Compound  Symmetry  Case  Functional  Result  experiment
Na2LuCoF7  Imma  -  PBE+U  lattice constant a 7.578 Å; length of lattice vector b 10.84 Å; c-axis length 7.759 Å  -
Ta4VC5  C2/m  at 3 GPa  r²SCAN  lattice constant a 10.35 Å; length of lattice vector b 3.114 Å; c-axis length 7.633 Å; D_calc 12.94 g/cm³; average nearest-neighbour interatomic distance 2.159 Å; minimum first-shell coordination distance d_min of V 2.180 Å  -
YTaO4  P-4m2  -  r²SCAN  lattice constant a 3.568 Å; c-axis length 5.384 Å; D_calc 8.085 g/cm³; average nearest-neighbour interatomic distance 2.099 Å; minimum distance from Ta to any other atom 2.022 Å  YTaO4 (phase not stated): density 7.5 g/cm³ (Nb-activated phosphor)
ZnO  P4/mmm, No. 123  ε_biax = +2.4% in the (001) plane  rVV10  lattice constant a 2.929 Å; c-axis length 3.527 Å; D_calc 4.467 g/cm³; average nearest-neighbour interatomic distance 2.071 Å; minimum first-shell coordination distance d_min of Zn 2.071 Å; first-shell Zn bond distance (max.) 2.071 Å  unstrained ZnO (zincite, P63mc): density 5.68 g/cm³ (specific gravity)